1. slab model of the tetragonal Hf0.5Zr0.5O2 (112) surface (P42/nmc, free-standing, 8 cation layers), Miller indices referred to a 3.6 × 3.6 × 5.2 Å cell, alternating Hf and Zr planes, 3 O each replaced by 2 F per surface per 37 Å² cell: LDA on r²SCAN+rVV10 geometries (remark: not checked against measurements; the film left that phase as it relaxed, and what it became depends on the search; rough, as the bare film leaves this phase) E_sub per substitution of 2 F for one O on the pristine slab, using HF and producing H2O (negative when energetically favoured) -2.151 eV